Simulation summary

[r2SCAN meta-GGA] Zr2CuIn (space group I4/mmm): average interband dielectric loss factor ε″ over the 800–2500 nm band = 38
[r2SCAN meta-GGA] YNbGe (space group P4/nmm): distance between the nearest niobium and germanium atoms = 2.77 Å, distance between the nearest yttrium and germanium atoms = 2.97 Å